harmonic transition-state theory on optB88-vdW//rev-vdW-DF2 run on reaction Al(CH3)2Cl* → Al(CH3)Cl* + CH3* on Al-terminated θ-CuAl2(001) precovered with 2.2 Me-amd per nm², 1.83 nm² cell, Me-amd: N,N'-dimethylacetamidinate (remark: the same calculation in rev-vdW-DF2 missed its lab check on clean surfaces' barriers; the layer rearranges into a lower form than its reference; the layer has a lower arrangement that the search missed; the barrier may be too high, as the path starts above the reactants' lowest state; counts from the reactant's rearranged layer; the top may be too high, as its layer is in a higher form than the reactant's; may be too fast, as any rise to the separated fragments isn't counted) finished: lg(k_fwd/s⁻¹) at 200 °C = 0.5, lg(k_fwd/s⁻¹) at 300 °C = 2.6, lg(k_fwd/s⁻¹) at 400 °C = 4.1
r2SCAN on HSE06 geometries run on hafnon (HfSiO4), vacancy–F defect pair (V_O–F_O), charge -2, spin 1/2, about Cs symmetry, nucleus: F with 2 Hf at 2.06 to 2.23 Å, part of the defect, 4.36 Å from the atom with the most spin (remark: in a test radical the isotropic part was over 25% off the all-electron value) finished: ¹⁹F isotropic hyperfine interaction A_iso = -35.6 MHz, ¹⁹F dipolar hyperfine coupling T (A∥ = A_iso + 2T) = -3.01 MHz
r2SCAN on HSE06 geometries run on bixbyite In2O3 [Ia-3], Zn on In's site next to Zr on In's site, charge +1, spin 1/2, on the In site with 6 O at a mean 2.19 Å and the In site with 6 O at a mean 2.19 Å, about C1 symmetry, nucleus: Zn with 5 O at 2.05 to 2.18 Å, part of the defect, 2.67 Å from the atom with the most spin (remark: the isotropic part lacks core polarization) finished: ⁶⁷Zn Fermi contact parameter a = -16.7 MHz, b(⁶⁷Zn) (hyperfine convention A∥ = a + 2b) = 1.71 MHz
optB88-vdW//rev-vdW-DF2 run on Ru(CH2CHCHCH2)(CO)3* → Ru(CH2CHCHCH2)(CO)2* + CO* on Ru(0001) with 7.5 CO/nm² preadsorbed, 1.59 nm² cell (remark: the same calculation in rev-vdW-DF2 missed its lab check on clean surfaces' barriers; the saddle has no imaginary mode on a rigid slab) finished: E_TS − E_IS, with the adsorbed reactant as initial state = 0.00 eV, TS energy vs. gas-phase reactant = -2.83 eV
HSE06-D3(BJ)//r2SCAN+rVV10 run on a-SiO2 at a surface coverage of 4.1 OH/nm², reaction O-H* + O-Al(NMe2)2* → (O)2Al(NMe2)* + HNMe2 (later ligand exchange; following O-H* + Al(NMe2)3 → O-Al(NMe2)2* + HNMe2; the grafted Al is bonded to one O and one OH of the surface), 1.45 nm² cell (remark: not checked against measurements; one patch of a glass that a learned potential made) finished: ΔE_r (to separated products, best site found) = 0.59 eV
rev-vdW-DF2//r2SCAN+rVV10 run on fluorinated m-ZrO2(-111) with 18.0 F/nm², reaction Zr* + 4 F* + 2 PMe3(g) → Zr vacancy + ZrF4(PMe3)2(g) at a top Zr atom (originally bonded to 6 F; already out on the surface, 6.4 Å from its lattice site), in a rebuilt form of the surface, 1.33 nm² cell (remark: not checked against measurements; the surface has many rebuilt forms, and lower ones may exist; the surface is metastable, as it has a lower form) finished: overall reaction energy per removed atom = 0.60 eV
HISS run on near-interface iron interstitial in SiO2/Si(001) model 2, 1.5 Å into the Si from interface 1, bonded to 4 O at charge +2, bonded to 6 Si at charge -2, Fermi level at the VBM of Si, against bcc Fe (remark: one site in one model; includes a wider rearrangement of the stack; the defect moves or rebonds away from this site; a hybrid's energy for a metal is a doubtful reference; not checked against measurements) finished: ΔH_f (q = 0) = 2.07 eV
DD-PBE0 on HSE06 geometries run on A-type La2O3, Y–Ge defect pair (Y_La–Ge_La), charge 0, spin 1/2, about Cs symmetry, nucleus: O with 1 Ge at 1.92 Å, 2 La at 2.47 Å and 1 Y at 2.51 Å, 1.92 Å from the atom with the most spin (remark: this charge is never the stable one) finished: a_iso(¹⁷O) = -99.6 MHz, anisotropic ¹⁷O hyperfine coupling constant b (A∥ = a + 2b) = -20.9 MHz, nuclear quadrupole coupling constant of ¹⁷O = -4.58 MHz, site spin magnetisation (Voronoi-cell integration) = 0.141 electrons
CCSD(T)//ωB97X-D3(BJ) run on gas-phase dissociative electron attachment e⁻ + Hnacnac → CH3NHC(CH2)CHC(CH3)NCH3 + H⁻, parent molecule: N,N'-dimethyl-2,4-pentanediimine (enamine) (remark: not checked against measurements) finished: thermodynamic threshold (T = 0 K) = 3.01 eV
HSE06 on r2SCAN geometries run on silicon (space group Fd-3m) with a substitutional titanium concentration of 1.5×10²¹ atoms/cm³ (3.12 at.%), periodic array of neutral dopants, at the undoped r2SCAN lattice, no spin-orbit coupling (remark: not checked against measurements) finished: v_doped/v_undoped (conduction band velocity, supercell folding corrected, at the filling level for one electron per dopant) = 0.69, spectral weight of the unfolded conduction band at the level corresponding to one electron per dopant = 52 %, fraction of conduction-band weight on titanium at the level one electron per dopant would fill to = 48 %, projected weight of the undoped conduction band on the atom to be replaced, at the level one electron per dopant would reach = 3.1 %
r2SCAN run on diamond cubic Si, pair made of interstitial vanadium and substitutional Au, net spin 1 μB at charge +1 and 2 μB at charge 0 (remark: may be a broken-symmetry spin state; such values missed their lab check) finished: spectral width of the emission at T = 0 K (e⁻ capture, initial q = +1) = 0.06 eV, emission bandwidth at 0 K for hole capture by a center of charge 0 = 0.04 eV
LAK on r2SCAN geometries run on a-InZnO (In:Zn = 5:1), In atom (bonded to 5 O at 2.08 to 2.34 Å), defect-free, quenched sample 6 (remark: such values missed their lab check, which had only other elements; a learned potential made the glass) finished: ¹¹⁵In quadrupolar coupling constant C_Q = 144 MHz
rev-vdW-DF2 run on reaction HfHCpCl2* → HfHCpCl* + Cl* on Hf/N-terminated HfN(100) finished: Hf–Cl distance in the transition state, breaking bond = 3.42 angstrom, magnitude of the imaginary vibrational wavenumber at the saddle point, slab kept rigid = 51 cm^-1, transition-state net Bader charge of the adsorbate = -0.98 e, zero-point energy correction to the forward activation energy = -0.02 eV
CCSD(T)//ωB97X-D3(BJ) run on gas-phase reaction BBr(OH)2 + H2O → B(OH)3 + HBr finished: ΔH_r(T = 298 K) = -51.6 kJ mol⁻¹
RPBE on r2SCAN geometries run on ZrSi2 [Cmcm], interstitial Al (remark: not checked against measurements) finished: dissolution energy of Al, referenced to bulk Al = 2.47 eV
ωB97M-V//ωB97X-D3(BJ) run on gas-phase oxidative addition Rh(C2H4)Cp + SiHCl3 → RhH(SiCl3)(C2H4)Cp (remark: this method missed its lab check on transition metals' reaction enthalpies) finished: ΔH_r(T = 298 K) = -206.9 kJ mol⁻¹, Δ_rG(100 °C, 1 bar) = -139.1 kJ mol⁻¹, Δ_rG(200 °C, 1 bar) = -120.2 kJ mol⁻¹, Δ_rG(300 °C, 1 bar) = -101.4 kJ mol⁻¹, Δ_rG(400 °C, 1 bar) = -82.7 kJ mol⁻¹
r2SCAN run on SiC [F-43m], in compression along [110], other stresses relaxed (remark: on a k-mesh that may miss the band edges) finished: calculated bandgap under a compressive strain of 10% = 0.33 eV, calculated bandgap under a compressive strain of 12% = 0.00 eV
ωB97M-V/C-PCM//B3LYP-D4 run on aqueous cleavage of the Si-O bond of Si(OSiH3)2(O⁻)-OSiH3 (a cluster model of SiO2 in an alkali) by HF, 3 further explicit waters, etchant at 1 mol/L, associative path (remark: this method missed its lab check; the change with temperature is unreliable) finished: decadic logarithm of the Eyring–Polanyi rate per bond in s⁻¹ at 80 °C with etchant at 1 mol dm⁻³ = 6.2
RPBE//rev-vdW-DF2 run on the reaction Ni(CH3)Cl* → NiCl* + CH3* on Al-terminated Ni2Al3(10-11) (remark: the saddle has no imaginary mode on a rigid slab) finished: E_TS − E_IS, with the adsorbed reactant as initial state = 0.22 eV
r2SCAN run on Cu [Fm-3m], ordered alloy with Zr on 1 of 16 Cu sites, neutral Cu15Zr cell of symmetry Fmmm, in tension along [110], other stresses relaxed finished: volume strain ε_V in tension at ε = 7.5% = 1.2 %, volume strain ε_V in tension at ε = 10% = 0.7 %
ωB97M-V/SMD//B3LYP-D4 run on the aqueous cleavage of the Si-N bond of Si(OSiH3)(NH2)2-NHSiH3 (a cluster model of silicon oxynitride) by H3PO4 with H3O⁺, 3 further explicit waters, etchant at 1 mol/L, its parts already together, associative path (remark: this method missed its lab check) finished: INT6 adduct free energy at 25 °C referenced to infinitely separated reactants = -106.2 kJ mol⁻¹, relative Gibbs energy of transition state 7 (separated reactants = 0), Si–N bond cleavage, 25 °C = -73.2 kJ mol⁻¹, ΔG(separated reactants → product complex) at 25 °C = -117.9 kJ mol⁻¹
r2SCAN+rVV10 run on amorphous Si28B6P4O75 (BPSG, 3 B : 2 P : 14 Si), reaction Si-O + HBr → Si-Br + H-O of one molecule with one Si-O bond, lowest found in a search over such bonds (remark: barely checked against measurements; the glass is a bond-switching model; probably about 0.2 eV too low, to judge by coupled cluster on molecules; a higher saddle may lie on the way) finished: transition-state energy relative to the gas-phase molecule and pristine glass = 0.71 eV
harmonic transition-state theory on rev-vdW-DF2 run on reaction Pt(CH2CHCH2)2* → Pt(CH2CHCH2)* + CH2CHCH2* on Si-terminated PtSi(011) (axes b < a < c) precovered with 15.8 Si per nm², 1.58 nm² cell (remark: this method missed its lab check on clean surfaces' barriers; the surface itself rearranges; the barrier may be far too high, as the path may not begin at the reactant's lowest pose; the search may have missed a lower arrangement of the layer; may be too fast, as any rise to the separated fragments isn't counted) finished: lg(k_fwd/s⁻¹) at 200 °C = 5.0, lg(k_fwd/s⁻¹) at 300 °C = 6.3, lg(k_fwd/s⁻¹) at 400 °C = 7.1
HSE06 run on Si vacancy near the SiO2/4H-SiC(11-20) interface, 0.7 Å into the 4H-SiC from interface 2, at a site bonded to 3 C + 1 O (remark: one site in one model; the defect moves or rebonds away from this site; its rebonding leaves an atom further out short of a bond; this method missed its lab check) finished: isotropic C-13 hyperfine coupling of the atom with the largest spin density, charge state -1 = 104.2 MHz
HSE06 run on ferroelectric orthorhombic HfO2, Sc incorporated on the Hf sublattice (Sc_Hf), net spin 2 μB at charge +1 and 1 μB at charge 0 (remark: the same atoms are lower as another defect; from an extrapolated curve; such barriers missed their lab check, and real ones can be far lower) finished: E_b,p (classical, CC diagram, q = 0 before capture) = 0.08 eV, activation barrier for capture of a hole at charge 0, Marcus model = 0.08 eV
PBEsol ΔSCF on r2SCAN geometries run on cubic Y2O3 [Ia-3], Ge on Y's site next to a vacancy of Y, charge -2, on the Y site with 6 O at 2.28 Å and the Y site with 6 O at 2.25 to 2.33 Å, atom: Ge with 4 O at 1.76 to 1.82 Å, part of the defect (remark: such values missed their lab check) finished: Ge 2p XPS chemical shift vs. Ge on the Y site (q = +1) = -0.78 eV
transition-state theory on RPBE with rev-vdW-DF2's prefactor run on lone Zr atom on otherwise adsorbate-free θ-TaN(0001) with Ta as the outermost layer (remark: the same calculation in r2SCAN+rVV10 missed its lab check on barriers) finished: hopping rate per path in the easiest direction at 25 °C = 7.7e+08 s⁻¹, hopping rate per path in the easiest direction at 100 °C = 3.8e+09 s⁻¹, hopping rate per path in the easiest direction at 250 °C = 2.3e+10 s⁻¹, hopping rate per path in the easiest direction at 400 °C = 6.2e+10 s⁻¹
r2SCAN run on substitutional N on an O site near the amorphous Al2O3/amorphous InGaZn4O7 interface, 6.4 Å into the amorphous InGaZn4O7 from interface 1, at a site bonded to 1 Ga + 1 In + 2 Zn (remark: one site in one model; the glass itself may hold the carrier; a nearby site is lower; a lower state of another sort isn't counted; includes a wider rearrangement of the stack; not converged with the cell's size; the same calculation in HSE06 missed its lab check) finished: thermodynamic transition level ε(+5/+2) relative to the valence band maximum of amorphous InGaZn4O7 = 0.32 eV
PW6B95-D3(BJ)//ωB97X-D3(BJ) run on gas-phase ligand exchange NbH3Cp2 + AlH3 → NbH4Cp + AlH2Cp (remark: not checked against measurements) finished: TS enthalpy at 298 K relative to separated reactants (singlet pathway, step 1 of 2) = 61.3 kJ mol⁻¹
r2SCAN run on AlSb (F-43m) with Si on 6.25% of the Sb sites (1.1×10²¹ cm⁻³), periodic array of neutral dopants, at the undoped r2SCAN+rVV10 lattice, no spin-orbit coupling (remark: not checked against measurements) finished: ΔE_V on doping (host-core aligned) = 0.117 eV, Bloch spectral weight of the VB edge = 99 %, atom-projected weight of Si at the valence band edge E_V = 3.9 %, change in CBM energy due to doping, with the host atom cores as reference = 0.073 eV, CBM spectral weight = 99 %, projection of the CBM state onto Si = 1.4 %
HSE06 run on wurtzite ZnO, vacancy–Ag defect pair (V_Zn–Ag_Zn), charge +1, spin 1, about C1 symmetry, nucleus: O with 3 Zn at 1.96 to 2.00 Å and 1 Ag at 2.25 Å, 6.22 Å from the atom with the most spin (remark: the ground state is unsure) finished: smallest-magnitude principal value of the ¹⁷O hyperfine tensor = -5.76 MHz, principal component of A(¹⁷O) with the second-largest magnitude = -6.10 MHz, ¹⁷O A-tensor eigenvalue of largest magnitude = -45.8 MHz, core correction A_1c to the ¹⁷O Fermi-contact hyperfine coupling = 11.5 MHz
r2SCAN with semicore states run on a-GaZnO (Ga:Zn = 2:1), Zn atom (bonded to 4 O at 1.88 to 2.03 Å), defect-free, quenched sample 6 (remark: such values missed their lab check; a learned potential made the glass) finished: ⁶⁷Zn quadrupolar coupling constant C_Q = -23.8 MHz